C16H15IN2 (P-1) by r2SCAN+rVV10 shifted to the HSE06 gap => n∞ 2.04, optical dielectric constant 4.17, index of refraction at 589 nm 2.41, optical anisotropy Δn in the long-wavelength limit 0.832, optical birefringence at 589 nm 1.546, direct optical absorption onset E_onset at 1 μm⁻¹ 2.47 eV
MoNiP (Pnma) by DFT-r2SCAN => average Bader volume per Mo atom 13.1 Å^3, average Bader volume per Ni atom 10.0 Å^3, average Bader volume per P atom 13.4 Å^3